When Si on Zr's site next to Si on Zr's site in monoclinic ZrO2 (space group P21/c) (charge -1, spin 1/2, about C1 symmetry, nucleus: Zr with 7 O at 2.08 to 2.46 Å, with the most spin) is calculated with r2SCAN on HSE06 geometries (remark: hardly checked against measurements for such a metal; this charge is never the stable one; much of the isotropic part may be the PAW potential's error; the isotropic part is numerically unsure by about 3 MHz; the orbital term is left out, and may be large; the isotropic part lacks core polarization; in a test radical the isotropic part was over 25% off the all-electron value), the a_iso(⁹¹Zr) is 47.3 MHz.